First-principles data

optB88-vdW//rev-vdW-DF2 gives the reaction Ti(CH3)2Cp2(g) + 4 SiHCl3(g) + 4 H2(g) → TiSi2(s) + 2 SiCl4(g) + 6 C2H4(g) + 4 HCl(g) (remark: this method missed its lab check, putting depositions too far uphill) a reaction energy from total electronic energies of 4.39 eV, a ΔG at 200 °C with each gas at 1 bar of 2.30 eV, a ΔG at 300 °C with each gas at 1 bar of 1.78 eV and a ΔG at 400 °C with each gas at 1 bar of 1.28 eV. B2GP-PLYP-D3(BJ)//ωB97X-D3(BJ) predicts that cleavage of the ZrCl3–OAc bond in gas-phase ZrCl3(OAc) (remark: not checked against measurements) has a 0 K bond dissociation energy of 5.37 eV. DFT-PBEsol gives the band of the P-H stretch of PH2 bonded to Si (2 modes per cell) at the reacting site after the step PH3(g) → PH2* + H* (at the two atoms of one dimer (bare Si and bare Si)) on silicon (001) (clean, 2x1 reconstruction) (in-plane cell area of 2.4 nm²) (remark: the product may have lower forms) a harmonic vibrational frequency (intensity-weighted average) of 2273 cm^-1. scalar-relativistic r2SCAN predicts that a single gas-phase pair of neutral Mo and Xe atoms (lowest electronic state found, positive when Xe carries the partial positive charge) has a dipole at 0.8 Å internuclear separation of 2.77 D, a dipole at 0.9 Å internuclear separation of 3.12 D, a dipole at 1 Å internuclear separation of 2.99 D, a dipole at 1.1 Å internuclear separation of 2.42 D, a dipole at 1.2 Å internuclear separation of 1.55 D and a dipole at 1.3 Å internuclear separation of 0.73 D. ωB97M-V//r2SCAN+rVV10 predicts that the reaction [C5H7O2]* + HfCp(NMe2)3 → NMe2* + [C5H7O2]Hf(C5H5)(NMe2)2 (HfCp(NMe2)3 = (cyclopentadienyl)tris(dimethylamido)hafnium) at a full inhibitor layer of acetylacetone (enol) (bound by Hacac + NH2* → C5H7O2* + NH3; 3.4 per nm²), less one molecule per cell, on a-Si3N4 with 4.3 NH2/nm² and 4.3 NH/nm² (A = 1.16 nm² per cell) (remark: not checked against measurements; from a constrained structure, not a true saddle; its edge-sharing tetrahedra may be unusually reactive; one patch of a glass that a learned potential made; the slab has a lower form) has a transition-state energy relative to the separated reactants of 3.31 eV and an E_a from the adsorbed state of 4.37 eV. r2SCAN+rVV10 gives the Al(111)/wz-Al0.67Sc0.33N(0001)/Al(111) heterostructure under short-circuit conditions (8 cation planes thick, ordered alloy with zigzag chains of the rarer cation, fcc Al strained to fit the film, abrupt single-domain model, with 2/3 N added for each outermost cation at its top interface, polarized toward the top interface, planes counted from the interface that the polarization points away from) (remark: not checked against measurements; an electrode reconstructed) a local cation–anion polar displacement normal to the interface at cation plane 7 of 0.50 Å and a local cation–anion polar displacement normal to the interface at cation plane 8 of 0.52 Å. DFT-r2SCAN predicts that diffusion of the N_O-Vac_O complex in alpha-quartz GeO2 (path: the lowest for long-range travel, charge -1) (remark: a rival form or path lies close; depends on the cell's size; not checked against measurements) has a lowest eigenvalue of the saddle-point elastic dipole tensor relative to the orientation-averaged ground state (positive for lattice expansion) of -3.7 eV, a second-largest eigenvalue of the migration dipole tensor P_sad − ⟨P_gs⟩, ground state averaged over its orientations, positive sign for dilation of 3.8 eV and a highest principal value of the activation elastic dipole tensor (saddle point minus orientation-averaged ground state, positive for expansion) of 10.2 eV. PBEsol + Landauer transport gives the Σ5 (210)[001] symmetric tilt grain boundary in rock-salt TaC (remark: the same calculation in r2SCAN missed its lab check on pure metals' clean boundaries) a specific resistance of 2.20 fΩ m², a mean probability of electron backscattering at the interface of 69.6 % and a Landauer conductance divided by cross-sectional area of 0.3170 ×10¹⁵ S/m². transition-state theory on r2SCAN-D4//PBE0-D3(BJ) gives the gas-phase reaction P(OtBu)3 → P(OH)(OtBu)2 + Me2C=CH2 (remark: not checked against measurements) a log10 of the high-pressure-limit rate constant in s⁻¹ at 200 °C of -6.6, a log10 of the high-pressure-limit rate constant in s⁻¹ at 300 °C of -2.9 and a log10 of the high-pressure-limit rate constant in s⁻¹ at 400 °C of -0.4. PBEsol ΔSCF on r2SCAN geometries predicts that Sb on Zr's site in monoclinic ZrO2 in P21/c (charge +1, atom: O with 1 Sb at 2.03 Å and 3 Zr at 2.26 to 2.45 Å, 2.0 Å from the defect) (remark: such values missed their lab check) has a ΔE_B(O 1s) relative to the same site in the perfect lattice of 0.57 eV and an O 1s core-level shift with respect to the site-averaged pristine bulk value of 0.79 eV. DFT (LDA) gives the perovskite phase of CaZrO3 ((110) film, biaxial ε_∥ = +2%, SG Pnma, pc axes a ≤ b) (remark: the same calculation in PBEsol on the r2SCAN+rVV10 structure missed its lab check) an ε_∞,aa of 4.71, an ion-clamped dielectric constant along b of 4.71 and a c-axis electronic dielectric constant of 4.65. PBE0-D3(BJ) predicts that the gas-phase reaction SnF4 + H2O → SnF3(OH) + HF (remark: not checked against measurements) has a ΔH(298 K) of reaction of 14.9 kJ/mol and a reaction entropy at 298 K and 1 bar of 19 J/(mol K). r2SCAN+rVV10 predicts that HNEtMe adsorbed on bare Ge(100), with buckled dimers (p(2×2)) (molecular adsorbate, areal density 0.78 nm⁻²) has a net Bader charge of the adsorbate of 0.12 e and a vacuum-level change caused by the adsorbate of -0.89 eV. ωB97M-V/C-PCM//B3LYP-D4 predicts that the aqueous cleavage of the Si-N bond of SiF3-NHSiH3 (a cluster model of silicon nitride) by water (helped by H2SO4) (3 further explicit waters, etchant at 1 mol/L, its parts already together, associative path) (remark: this method missed its lab check) has a Gibbs free energy change for forming the third intermediate (adduct) from the isolated reactants at 25 °C of -34.6 kJ/mol, a ΔG_IM4 relative to the sum of the isolated reactants (adduct, T = 25 °C) of -7.2 kJ/mol, a Gibbs energy of the fifth transition state relative to the separated reactants (Si-O breaks and H transfer, 25 °C) of 12.5 kJ/mol, a free energy of intermediate 5 (adduct) at 25 °C with respect to the separated reactants of -11.3 kJ/mol and a ΔG of the product complex vs. separated reactants (25 °C) of -40.1 kJ/mol. ωB97X-D3(BJ) gives gaseous SiOCl2⁻ (doublet, anion of: dichlorooxosilicon) a zero-point energy correction of 0.167 eV. RPBE//rev-vdW-DF2 predicts that SiH(CH3)3 on F/Ir(111) at an F precoverage of 11.6 atoms/nm² (in-plane cell area 1.03 nm²) (remark: the same calculation in rev-vdW-DF2 missed its lab check on clean surfaces; an adsorbed state may be short-lived) has a binding energy to the surface (negative if bound) of -0.90 eV. PBE0-D3(BJ)//ωB97X-D3(BJ) gives the gas-phase dissociative electron attachment e⁻ + AlHMe → AlMe + H⁻ (remark: not checked against measurements) a 0 K thermochemical limit for the reaction of 1.42 eV. DFT-r2SCAN gives an In atom (bonded to 5 O; 3.28 Å from the defect) at an O vacancy (charge 0; the missing O was bonded to 3 In and 1 Ga; nearest metals Ga at 1.5 Å, In at 1.8 Å, In at 2.4 Å, In at 3.3 Å and Ga at 3.3 Å) in amorphous InGaO_x (In/Ga = 3/1) (remark: such values missed their lab check, which had only other elements; a learned potential made the glass) a QCC C_Q for In-115 of -259 MHz and an asymmetry parameter of the nuclear quadrupole interaction of 0.76. RPBE on rescaled PBEsol geometries gives an unsupported (111) film with a thickness of 0.4 nm, made of Co in Fm-3m, no. 225 (d = 2 ML, current parallel to [10-1], T = 300 K) (remark: not checked against measurements) a ballistic conductance per width G/W at -0.2 eV relative to the Fermi level of 6.59 G₀/nm, a ballistic conductance per width G/W at -0.1 eV relative to the Fermi level of 6.91 G₀/nm, a ballistic conductance per width G/W at +0.1 eV relative to the Fermi level of 6.25 G₀/nm and a ballistic conductance per width G/W at +0.2 eV relative to the Fermi level of 6.01 G₀/nm. PBE0-D3(BJ)//ωB97X-D3(BJ) gives the gas-phase dissociative electron attachment e⁻ + HfCl(NMe2)2 → Hf(NMe2)2 + Cl⁻ (remark: not checked against measurements) a 0 K thermochemical limit for the reaction of 1.79 eV. DFT-r2SCAN gives an O atom (of a hydroxyl; neighbours Ga at 1.84 Å (which has 4 O), Zn at 2.00 Å (4 O); H at 0.982 Å; 0.98 Å from the defect) at interstitial H (charge +1; as a hydroxyl; nearest metals Ga at 2.3 Å, Zn at 2.6 Å, Zn at 2.8 Å, Ga at 3.3 Å and In at 3.5 Å) in InGaZnO4 in a low-density amorphous state at 5.24 g/cm³ (remark: not checked against measurements; a learned potential made the glass; without the cell's charged background, about 0.2 eV higher per unit of positive charge; with the core hole its sign may differ) an O 1s binding energy shift in the initial-state approximation, relative to the O mean in the pristine film of 0.90 eV and an O 1s binding energy shift without final-state effects, relative to the same atom in the absence of the defect of 1.26 eV. r2SCAN+rVV10 gives one Ir atom on free-standing pristine monolayer 1H-MoS2, at 6% biaxial tension (at the first-order saddle point of the penetration path) a perpendicular distance from the mid-plane of the sheet of 0.64 Å, a Bader partial charge of iridium of 0.05 e, a Hirshfeld moment on Ir of 0.10 μ_B, a total spin moment M_tot of 1 μ_B, a minimum Ir–S separation of 2.30 Å and a minimum Ir–Mo separation of 2.42 Å. DFT-PBEsol predicts that the coincidence interface of Cu(111) with O-terminated α-Al2O3(0001) (coincidence-site match of 13:4 surface cells, θ = 13.9°, Al2O3 strain -4.2%, -4.2%) (remark: the same calculation in r2SCAN missed its lab check; an idealized interface; the partner is strained, as a thick film wouldn't be; the bare oxygen-rich face may have a lower form; its electronic or magnetic state is unsure) has an adhesion energy of 4.46 J/m^2. DFT-HSE06 predicts that N on Ga's site in wurtzite GaN in P63mc (charge +3, spin 1/2, about Cs symmetry, nucleus: N with 3 Ga at 1.92 to 1.95 Å, with the most spin) has an isotropic hyperfine parameter A_iso of ¹⁴N of 31.9 MHz, a ¹⁴N dipolar HFCC A_dip (A∥ = A_iso + 2A_dip) of 39.0 MHz, a C_Q(¹⁴N) of 4.55 MHz, a nuclear quadrupole coupling asymmetry η of 0.03, a spin density integrated over the atom's Voronoi cell of 0.864 electrons and a PAW-sphere s spin population of the atom of 0.022 electrons.